First-principles data

Formula & Symmetry & System & Method & Remark & Result \\
\hline
adsorbed C$_{2}$H$_{2}$ on amorphous SiO$_{2}$ at an OH coverage of 4.1 groups per nm² & - & molecularly adsorbed at 0.69 per nm² & r²SCAN+rVV10 & one small patch, and a learned potential made the glass; the surface is metastable, as it has a lower form; at best metastable, as a reacted form is lower in r2SCAN+rVV10; some Bader basins are ill defined & adsorbate net charge from Bader analysis 0.04 e \\
a-InGaZnO$_{4}$ & - & Zn atom (bonded to 4 O; 3.66 Å from the defect) at an O vacancy (charge +2; the missing O was bonded to 2 Ga and 1 Zn; nearest metals Ga at 2.1 Å, Zn at 2.2 Å, Ga at 2.6 Å, Zn at 3.0 Å and In at 3.2 Å) & r²SCAN & such values missed their lab check; a learned potential made the glass & zinc-67 quadrupolar coupling C_Q -19.7 MHz; asymmetry parameter of the nuclear quadrupole interaction 0.82 \\
α-Al2O3 & R-3c & Hf on Al's site, net spin 0 μB at charge +1 and 1 μB at charge 0 & HISS & such values missed their lab check & E(q = +1, R$_{eq}$ of q = 0) − E(q = +1, R$_{eq}$ of q = +1) 1.16 eV; Huang–Rhys factor S for relaxation in charge state +1 from the geometry of charge state 0 14; energy of the effective phonon mode at charge +1, 1D configuration coordinate for the +1/0 transition 74 meV; E(q = 0, R$_{eq}$ of q = +1) − E(q = 0, R$_{eq}$ of q = 0) 1.16 eV; Huang–Rhys factor S for relaxation in charge state 0 from the geometry of charge state +1 14; energy of the effective phonon mode at charge 0, 1D configuration coordinate for the +1/0 transition 73 meV \\
thermal ALD of ruthenium on Ru(10$\bar{1}$5) with bis(ethylcyclopentadienyl)ruthenium as the precursor and O$_{3}$ as the co-reactant & - & doses: 10 Pa for 2 s then 100 Pa for 10 s, with 5 s purges & a mean-field microkinetic model on optB88-vdW//rev-vdW-DF2 (worse than guessing on published processes) & this model missed its lab check; every site acts as a step edge in the model; the precursor already loosens a ligand as it lands; the model has no sink for the precursor's carbon, so any that stays limits growth; no sign that the precursor is stable; saturation is unsure, as dense layers rebuild the surface & upper edge of the ALD window within the scanned range of 50 to 400 °C 400 °C \\
the fcc Cu(111) / 7.5 B atoms per nm² / fcc Cu(111) junction & - & listed from the bottom up, close-packed rows parallel, the two leads aligned & r²SCAN & this method missed its lab check; an idealized interface; the parted faces rebuild & work of separation along the weakest cleavage plane 2.71 J/m2 \\
fluorinated monoclinic HfO$_{2}$($\bar{1}$11) surface (18.3 F/nm²) & - & surface Hf atom (bonded to 3 O and 4 F, and to F of the adsorbate; 2.2 Å below the adsorbate-free surface's top heavy atom) beside reacted F2 (split into 2 × F (on Hf)), 0.76 nm⁻² coverage & PBEsol ΔSCF on r²SCAN+rVV10 geometries & its lab check passed, but had no case like this; the surface is metastable, as it has a lower form; other products may be lower; less sure for a transition metal in a compound & XPS chemical shift of Hf 4f7/2 from the substrate component 1.15 eV \\
gas-phase formation of Al(C$_{2}$H$_{5}$)(CH$_{3}$)$_{2}$ and Zn(C$_{2}$H$_{5}$)Cl from Al(CH$_{3}$)$_{2}$Cl and Zn(C$_{2}$H$_{5}$)$_{2}$ via ligand exchange & - & - & collision-limit rate theory on ωB97M-V//ωB97X-D3(BJ) & not checked against measurements; no saddle was found, and the real rate may be far lower & upper limit to log10 of the reaction efficiency k/k$_{coll}$ at 100 °C (high-pressure limit) -1.6; upper limit to log10 of the reaction efficiency k/k$_{coll}$ at 200 °C (high-pressure limit) -1.3; upper limit to log10 of the reaction efficiency k/k$_{coll}$ at 300 °C (high-pressure limit) -1.1; upper limit to log10 of the reaction efficiency k/k$_{coll}$ at 400 °C (high-pressure limit) -0.9 \\
Cl-covered Si(100)-p(2×1) with all dimers doubly occupied (one Cl per dimer Si) & - & surface Si atom (bonded to Cl and 2 Si, and to C of the adsorbate; 1.8 Å below the adsorbate-free surface's top heavy atom) beside reacted MeCHO (inserted into a surface Si-Si bond), 0.85 nm⁻² coverage & r²SCAN+rVV10 & other products may be lower & Si-Cl bond distance 2.05 Å; length of the shortest silicon–silicon bond 2.33 Å; maximum bond distance r$_{max}$(Si–Si) 2.37 Å; d(Si–C_ads) 1.89 Å \\